## AsCs₂NaO₄ (P2₁/m), electron carriers
r2SCAN with spin–orbit coupling results
Seebeck coefficient α for a doping density of 1e+18/cm³ at 900 K: -525 μV K⁻¹
Seebeck coefficient α for a doping density of 1e+19/cm³ at 900 K: -329 μV K⁻¹
Seebeck coefficient α for a doping density of 1e+20/cm³ at 900 K: -148 μV K⁻¹